Calculated properties

| formula | symmetry | system | method | remark | result |
|---|---|---|---|---|---|
| WO(P₂O₇) | C2/m | S dopant on an O site, 4i site at (0.01, 0, 0.76) | r2SCAN+rVV10 with HSE06 band edges | - | number of unpaired electrons per defect of charge +1 1; number of unpaired electrons per defect of charge 0 0.00 |
| zircon-type LuVO4 | I41/amd | Si on V's site, in the growth that favours it most | r2SCAN with HSE06 band edges | further charges may be stable | energy of formation for net charge 0 with the electron chemical potential at the VBM 1.55 eV; energy of formation for net charge -1 with the electron chemical potential at the VBM 2.98 eV |
| Ta₄Ir | I4/m | - | DFT (r2SCAN) | - | magnitude of the Ir quadrupole coupling constant 435 MHz; highest nuclear quadrupole resonance frequency of iridium 218 MHz |
| ceria (CeO₂) | - | Zr dopant on a Ce site, growth conditions giving the lowest defect formation energy | r2SCAN with HSE06 band edges | - | energy of formation for net charge +3 with the electron chemical potential at the VBM -2.19 eV; energy of formation for net charge +2 with the electron chemical potential at the VBM -1.52 eV; energy of formation for net charge +1 with the electron chemical potential at the VBM 0.09 eV; energy of formation for net charge 0 with the electron chemical potential at the VBM 0.61 eV |
| Hf₃Ir₂Zn | P4/mmm | - | DFT (r2SCAN) | - | electric field gradient (EFG) Vzz at iridium nuclei -9.59 ×10²¹ V/m²; EFG asymmetry parameter η at the Ir site 0.00; magnitude of the Ir quadrupole coupling constant 189 MHz; highest nuclear quadrupole resonance frequency of iridium 94.6 MHz |
| Hf₃O₃N₂ | Cm | Nb dopant on a Hf site, site at 0.73 0 0.88, multiplicity 2, Wyckoff letter a | r2SCAN with HSE06 band edges | further charges may be stable | (+1/0) thermodynamic transition level above the valence band edge 3.34 eV; (+1/0) thermodynamic transition level below the conduction band edge 1.20 eV; (0/-1) thermodynamic transition level above the valence band edge 3.54 eV; (0/-1) thermodynamic transition level below the conduction band edge 1.01 eV; (-1/-3) thermodynamic transition level above the valence band edge 4.08 eV; (-1/-3) thermodynamic transition level below the conduction band edge 0.47 eV |
| silicon (Si) | - | W in an interstitial position | DD-RSH-CAM | - | zero-phonon line for electron capture in charge state +1 0.69 eV; Franck–Condon relaxation energy on electron trapping by the +1 charge state 0.10 eV; emission peak energy for radiative electron capture in charge state +1 0.59 eV; luminescence band width at room temperature for capture of an electron by the defect with charge +1 0.18 eV |
| Bi₄V₂O₁₁ | P1̄ | native vanadium interstitial, growth conditions giving the lowest defect formation energy | r2SCAN with HSE06 band edges | further charges may be stable | energy of formation for net charge +5 with the electron chemical potential at the VBM -6.89 eV; energy of formation for net charge +3 with the electron chemical potential at the VBM -2.29 eV; energy of formation for net charge +2 with the electron chemical potential at the VBM 0.29 eV |
| Hf2(CN2)N2 | P-3m1 | Ni on Hf's site | r2SCAN with HSE06 band edges | - | (+2/+1) thermodynamic transition level above the valence band edge 0.25 eV; (+1/0) thermodynamic transition level above the valence band edge 0.42 eV |
| K₂Mg(H₂P₂O₇)₂·2H₂O | P1̄ | temperature: 300 K | DFT (r2SCAN) | - | 100 × τ_4ph⁻¹/τ_total⁻¹ for heat-carrying modes 11; percent of lattice heat conduction due to interband phonon tunneling 37 |
| Na2SrP4O12 | P4/nbm | at 300 K | DFT (r2SCAN) | - | median free path ℓ of the phonons that carry heat 8.0 nm; median lifetime of the phonons responsible for heat conduction 3.3 ps |
| EuOsIrSi₂ | I4̄m2 | - | DFT (r2SCAN) | - | electric field gradient (EFG) Vzz at osmium nuclei 10.8 ×10²¹ V/m²; EFG asymmetry parameter η at the Os site 0.00 |
| RuSbAs | Pmn2₁ | hole carriers | HSE06+SOC | - | maximum S²σ/τ at room temperature for abs(S) ≥ 100 μV/K 33 ×10¹⁰ W/(m K² s) |
| MnAu₃ | I4/mmm | - | r2SCAN+SOC | - | orbital moment μL of Mn for spins parallel to [0 1 0.36] -0.002 Bohr magnetons; Mn orbital moment for magnetization along the a axis -0.001 Bohr magnetons |
| β-Ga₂O₃(010) covered by WN | - | - | r2SCAN with HSE06 band edges | this method failed its lab check | barrier height ΦBn 0.48 eV |
| rucklidgeite (PbBi₂Te₄) | - | hole carriers | r2SCAN+SOC | The undoped crystal's own electrons and holes change the coefficient by 10 μV/K or more up to 10¹⁹ per cm³ at 300 K, up to 10²⁰ at 600 K and up to 10²⁰ at 900 K, and the second set's often at heavier doping and lower temperature too. Those values hang on the gap, and on giving electrons and holes the same relaxation time. r2SCAN usually makes a gap too narrow. HSE06 gives these bands a gap of 0.11 eV | thermopower S with 1e+21 carriers/cm³ at 600 K 81 μV/K |
| Y₂Co₃NiP₄ | P4̄m2 | - | r2SCAN+SOC | - | MAE density -0.016 MJ/m³; E_MAE -0.014 meV per magnetic atom |
| Ga4SnO7 | Pmn21 | interstitial Ga, in the growth that favours it most | r2SCAN with HSE06 band edges | further charges may be stable | energy of formation for net charge +1 with the electron chemical potential at the VBM -0.13 eV |
| BaSn₂O₃ | C2/c | H in an interstitial position, growth conditions giving the lowest defect formation energy | r2SCAN with HSE06 band edges | - | energy of formation for net charge +1 with the electron chemical potential at the VBM 0.18 eV |
| FeNi₂InN | P4/mmm | - | r2SCAN+SOC | - | local orbital moment on In for spin quantisation along the c axis -0.002 Bohr magnetons; Fe orbital moment for magnetization along the a axis 0.016 Bohr magnetons |
| RbCdFe2Cl8 | C2/m | - | hybrid DFT (HSE06) | - | maximum absolute site-projected moment within Fe spheres 4.06 Bohr magnetons; maximum absolute site-projected moment within Cl spheres 0.19 Bohr magnetons |
| GaTe | R3m | - | HSE06+SOC | - | thermoelectric power of the undoped crystal at 600 K -63 μV/K |
| Hf₂Ni₂InBi | I4̄2d | - | GW (G0W0@r2SCAN) | - | computed VBM–CBM gap 0.50 eV |
| rhombohedral Sb2Se3 | R-3m | electrons | r2SCAN+SOC | The undoped crystal's own electrons and holes change the coefficient by 10 μV/K or more up to 10¹⁸ per cm³ at 300 K, up to 10¹⁹ at 600 K and up to 10¹⁹ at 900 K, and the second set's often at heavier doping and lower temperature too. Those values, of which some even have their sign reversed, hang on the gap, and on giving electrons and holes the same relaxation time. r2SCAN usually makes a gap too narrow. HSE06 gives these bands a gap of 0.19 eV | thermopower S with 1e+18 carriers/cm³ at 900 K 12 μV/K |